First-principles data

PBEsol gives MoNb2TaC4 (No. 1) (P1 ordering) a modulus of rigidity (Hill average) of 208.8 GPa, a Young's modulus (Voigt–Reuss–Hill average) of 516.4 GPa, a maximum phonon frequency at Γ (simulation cell) of 708.2 cm^-1, a ν_VRH of 0.236, a v_L (polycrystal) of 7.851 km s⁻¹ and a polycrystalline shear wave velocity of 4.612 km s⁻¹.
PBEsol predicts that Sr3Al3Si2VO14 (P321) has a modulus of rigidity (Hill average) of 51.11 GPa, a Young's modulus (Voigt–Reuss–Hill average) of 132.4 GPa, an elastic stiffness constant C11 of 161.1 GPa, an elastic stiffness constant C12 of 74.47 GPa and an elastic stiffness constant C13 of 73.69 GPa.
PET-OMAD-S (machine-learned potential) predicts that InPd2Zr2As (No. 122) has a modulus of rigidity (Hill average) of 48.79 GPa, a Young's modulus (Voigt–Reuss–Hill average) of 129.8 GPa, an elastic stiffness constant C11 of 179.4 GPa, an elastic stiffness constant C12 of 100.2 GPa, an elastic stiffness constant C13 of 102.2 GPa and an elastic stiffness constant C33 of 175.9 GPa.
rev-vdW-DF2 predicts that MoWS4 (No. 187) has a modulus of rigidity (Hill average) of 41.99 GPa, a Young's modulus (Voigt–Reuss–Hill average) of 101.7 GPa, an elastic stiffness constant C11 of 233.4 GPa, an elastic stiffness constant C12 of 54.68 GPa and an elastic stiffness constant C13 of 10.88 GPa.
SevenNet-l3i5 (machine-learned potential) gives MoW4Nb5 (No. 123) a modulus of rigidity (Hill average) of 52.14 GPa, a Young's modulus (Voigt–Reuss–Hill average) of 146.0 GPa, an elastic stiffness constant C11 of 313.6 GPa, an elastic stiffness constant C12 of 209.7 GPa, an elastic stiffness constant C13 of 209.7 GPa and an elastic stiffness constant C33 of 313.1 GPa.
MACE-MPA-0 (machine-learned potential) gives SnLi2STe2 (No. 156) a modulus of rigidity (Hill average) of 9.41 GPa, a Young's modulus (Voigt–Reuss–Hill average) of 25.11 GPa, an elastic stiffness constant C11 of 36.95 GPa, an elastic stiffness constant C12 of 24.28 GPa, an elastic stiffness constant C13 of 15.91 GPa and an elastic stiffness constant C33 of 41.24 GPa.
PBEsol predicts that RhRbS2 (No. 160) (cell parameters taken from CsRhS2) has a modulus of rigidity (Hill average) of 31.17 GPa, a Young's modulus (Voigt–Reuss–Hill average) of 78.49 GPa, an elastic stiffness constant C11 of 121.2 GPa, an elastic stiffness constant C12 of 39.40 GPa and an elastic stiffness constant C13 of 25.08 GPa.
MACE-MPA-0 (machine-learned potential) gives RhPtW6 (No. 123) a modulus of rigidity (Hill average) of 70.87 GPa, a Young's modulus (Voigt–Reuss–Hill average) of 196.2 GPa, an elastic stiffness constant C11 of 344.5 GPa, an elastic stiffness constant C12 of 253.7 GPa, an elastic stiffness constant C13 of 250.5 GPa and an elastic stiffness constant C33 of 347.7 GPa.
PET-OMAD-S (machine-learned potential) predicts that Pd2BaSi (No. 194) has a modulus of rigidity (Hill average) of 21.19 GPa, a Young's modulus (Voigt–Reuss–Hill average) of 57.49 GPa, an elastic stiffness constant C11 of 120.8 GPa, an elastic stiffness constant C12 of 65.02 GPa, an elastic stiffness constant C13 of 40.64 GPa and an elastic stiffness constant C33 of 85.56 GPa.
SevenNet-l3i5 (machine-learned potential) gives RbScSSe (R3m) a modulus of rigidity (Hill average) of 24.59 GPa, a Young's modulus (Voigt–Reuss–Hill average) of 61.92 GPa, an elastic stiffness constant C11 of 76.41 GPa, an elastic stiffness constant C12 of 24.81 GPa, an elastic stiffness constant C13 of 25.35 GPa and an elastic stiffness constant C33 of 81.47 GPa.
SevenNet-l3i5 (machine-learned potential) gives BaMg2LaCu (P4/mmm) a modulus of rigidity (Hill average) of 9.45 GPa, a Young's modulus (Voigt–Reuss–Hill average) of 25.43 GPa, an elastic stiffness constant C11 of 49.68 GPa, an elastic stiffness constant C12 of 9.88 GPa, an elastic stiffness constant C13 of 12.42 GPa and an elastic stiffness constant C33 of 86.66 GPa.
PET-OMat-S (machine-learned potential) gives Ir3MoTi4 (No. 139) (cell parameters taken from Hf4MoIr3) a modulus of rigidity (Hill average) of 50.41 GPa, a Young's modulus (Voigt–Reuss–Hill average) of 131.6 GPa, an elastic stiffness constant C11 of 184.7 GPa, an elastic stiffness constant C12 of 78.89 GPa, an elastic stiffness constant C13 of 66.14 GPa and an elastic stiffness constant C33 of 223.2 GPa.
EAM (force field) gives Au3Cu3Pt2 (No. 6) (Pm atomic arrangement with 43% mixed pairs) a modulus of rigidity (Hill average) of 40.74 GPa, a Young's modulus (Voigt–Reuss–Hill average) of 113.0 GPa, a configurational energy relative to the ordered P2/m structure containing 67% unlike pairs of 66.91 meV per atom, a ν_VRH of 0.387, a v_L (polycrystal) of 3.652 km s⁻¹ and a polycrystalline shear wave velocity of 1.567 km s⁻¹.
PET-OMat-S (machine-learned potential) predicts that SnAuBa (No. 194) has a modulus of rigidity (Hill average) of 14.20 GPa, a Young's modulus (Voigt–Reuss–Hill average) of 38.01 GPa, a ν_VRH of 0.338, a v_L (polycrystal) of 2.765 km s⁻¹, a polycrystalline shear wave velocity of 1.368 km s⁻¹ and a θ_D from elastic constants of 142.5 K.
PET-OMat-S (machine-learned potential) predicts that WNb2Ta3C6 (No. 156) has a modulus of rigidity (Hill average) of 171.8 GPa, a Young's modulus (Voigt–Reuss–Hill average) of 436.4 GPa, an elastic stiffness constant C11 of 533.0 GPa, an elastic stiffness constant C12 of 191.7 GPa, an elastic stiffness constant C13 of 226.9 GPa and an elastic stiffness constant C33 of 494.6 GPa.
PBEsol gives LaCN2F (No. 63) a modulus of rigidity (Hill average) of 40.85 GPa, a Young's modulus (Voigt–Reuss–Hill average) of 108.6 GPa, a ν_VRH of 0.329, a v_L (polycrystal) of 5.612 km s⁻¹ and a polycrystalline shear wave velocity of 2.832 km s⁻¹.
PET-OMat-S (machine-learned potential) predicts that AgCu2Hf3S8 (No. 166) has a modulus of rigidity (Hill average) of 19.45 GPa, a Young's modulus (Voigt–Reuss–Hill average) of 53.67 GPa, an elastic stiffness constant C11 of 132.7 GPa, an elastic stiffness constant C12 of 56.82 GPa, an elastic stiffness constant C13 of 48.68 GPa and an elastic stiffness constant C33 of 104.1 GPa.
MACE-MPA-0 (machine-learned potential) predicts that ZrW2CrN2 (P4mm) has a modulus of rigidity (Hill average) of 103.0 GPa, a Young's modulus (Voigt–Reuss–Hill average) of 276.4 GPa, an elastic stiffness constant C11 of 431.1 GPa, an elastic stiffness constant C12 of 273.9 GPa, an elastic stiffness constant C13 of 195.9 GPa and an elastic stiffness constant C33 of 432.1 GPa.
PET-OMat-S (machine-learned potential) predicts that Rh2CoNiAl4 (R-3m) (remark: doubtful: the cell is unstable against strain in DFT) has a modulus of rigidity (Hill average) of 38.50 GPa, a Young's modulus (Voigt–Reuss–Hill average) of 107.6 GPa, an elastic stiffness constant C11 of 283.9 GPa, an elastic stiffness constant C12 of 137.5 GPa, an elastic stiffness constant C13 of 102.7 GPa and an elastic stiffness constant C33 of 320.0 GPa.
SevenNet-l3i5 (machine-learned potential) predicts that Zr3ReAl3Si2 (P-62m) has a modulus of rigidity (Hill average) of 42.27 GPa, a Young's modulus (Voigt–Reuss–Hill average) of 114.9 GPa, an elastic stiffness constant C11 of 179.6 GPa, an elastic stiffness constant C12 of 106.7 GPa, an elastic stiffness constant C13 of 115.3 GPa and an elastic stiffness constant C33 of 187.3 GPa.
SevenNet-l3i5 (machine-learned potential) gives Bi2La (No. 65) a modulus of rigidity (Hill average) of 14.75 GPa, a Young's modulus (Voigt–Reuss–Hill average) of 40.35 GPa, a total-energy difference E − E_Cmcm of 14.62 meV per atom, a ν_VRH of 0.368, a v_L (polycrystal) of 2.732 km s⁻¹ and a polycrystalline shear wave velocity of 1.248 km s⁻¹.
PET-OMAD-S (machine-learned potential) gives Ga2NbTiAs2 (No. 99) (cell parameters taken from TiNbSi2As2) a modulus of rigidity (Hill average) of 72.35 GPa, a Young's modulus (Voigt–Reuss–Hill average) of 188.1 GPa, an elastic stiffness constant C11 of 220.1 GPa, an elastic stiffness constant C12 of 147.6 GPa, an elastic stiffness constant C13 of 103.4 GPa and an elastic stiffness constant C33 of 262.8 GPa.
PET-OMat-S (machine-learned potential) gives Sc4Ni3In (R-3m) (on the lattice of Sc4Pd3In) a modulus of rigidity (Hill average) of 21.96 GPa, a Young's modulus (Voigt–Reuss–Hill average) of 59.05 GPa, an elastic stiffness constant C11 of 95.47 GPa, an elastic stiffness constant C12 of 56.44 GPa, an elastic stiffness constant C13 of 41.37 GPa and an elastic stiffness constant C33 of 100.0 GPa.
r2SCAN predicts that PbAl2MnO6 (No. 146) (remark: not the ground state) has a modulus of rigidity (Hill average) of 85.51 GPa, a Young's modulus (Voigt–Reuss–Hill average) of 221.5 GPa, an elastic stiffness constant C11 of 349.6 GPa, an elastic stiffness constant C12 of 133.6 GPa, an elastic stiffness constant C13 of 92.67 GPa and an elastic stiffness constant C33 of 296.2 GPa.